According to DFT-r2SCAN, a (01-12)-oriented surface of calcite-type aluminum orthoborate (terminated by a half-occupied layer of BO, with O beneath) has a position of filled surface states above the valence band edge of 0.78 eV, an energy of the lowest unoccupied surface state below the CBM of 0.33 eV and a directionally averaged tensile surface stress of 2.2 N/m.

According to DFT-r2SCAN, a (102)-oriented surface of SrMgAsF (space group P4/nmm) (MgF-terminated, with As beneath) has a position of filled surface states above the valence band edge of 0.39 eV and a directionally averaged tensile surface stress of 1.1 N/m.

According to r²SCAN+U, a (010)-oriented surface of Sr2CoWO6 (strontium cobalt tungstate) (space group P2_1/c) (O-terminated, with O beneath) has a position of filled surface states above the valence band edge of 0.21 eV and a directionally averaged tensile surface stress of 0.2 N/m.

At the DFT-r2SCAN level, a (10-12)-oriented surface of barium strontium oxide BaSr2O3 (space group P-3m1) (BaSr2O3-terminated, with BaSr2O3 beneath) shows a position of filled surface states above the valence band edge of 0.24 eV and a directionally averaged tensile surface stress of 1.6 N/m.

At the DFT-r2SCAN level, a (100)-oriented surface of YOF (yttrium oxyfluoride) (space group Pnma) (F-terminated, with Y beneath) shows a position of filled surface states above the valence band edge of 0.28 eV, an energy of the lowest unoccupied surface state below the CBM of 1.16 eV and a directionally averaged tensile surface stress of 1.0 N/m.

At the r²SCAN+U+rVV10 level, the (001) surface of C4H8K2N4NiO10 (space group P21/c) (ending in H (out of H2ON) over HO, half a plane of O, half a plane of O, N, K, HON (out of H2ON) and C) shows a position of filled surface states above the valence band edge of 0.77 eV, an energy of the lowest unoccupied surface state below the CBM of 0.18 eV and a directionally averaged tensile surface stress of 0.1 N/m.

At the DFT-r2SCAN level, a (100)-oriented surface of ST12 germanium (Ge-terminated, with Ge, Ge and Ge beneath) shows a position of filled surface states above the valence band edge of 0.36 eV, an energy of the lowest unoccupied surface state below the CBM of 0.17 eV and a directionally averaged tensile surface stress of -0.2 N/m.

According to DFT-r2SCAN, a (101)-oriented surface of CsTa(PO4)2 (space group C2/m) (O-terminated, with O and 2 O beneath) has a position of filled surface states above the valence band edge of 1.06 eV and a directionally averaged tensile surface stress of 1.0 N/m.

At the DFT-r2SCAN level, a (1110)-oriented surface of magnesium cadmium sulfide Mg4CdS5 (space group I-4m2) (Mg4CdS5-terminated, with Mg4CdS5 beneath) shows a position of filled surface states above the valence band edge of 0.11 eV and a directionally averaged tensile surface stress of 0.0 N/m.

At the r²SCAN+U level, a (10-1)-oriented surface of Cs2CrH4F10 (space group P2_1/c) (F-terminated, with F and H beneath) shows a position of filled surface states above the valence band edge of 0.33 eV and a directionally averaged tensile surface stress of 0.1 N/m.

According to r²SCAN+rVV10, a (100)-oriented surface of magnesium tin selenide Mg2SnSe4 (space group Pnma) (Mg-terminated, with 2 Se beneath) has a position of filled surface states above the valence band edge of 0.29 eV and a directionally averaged tensile surface stress of -0.9 N/m.

At the r²SCAN+rVV10 level, a (100)-oriented surface of barium lanthanum aluminum telluride Ba2LaAlTe5 (space group Cmc2_1) (terminated by a half-occupied layer of Ba2LaAlTe5, with Ba2LaAlTe5 beneath) shows a position of filled surface states above the valence band edge of 0.18 eV and a directionally averaged tensile surface stress of 0.2 N/m.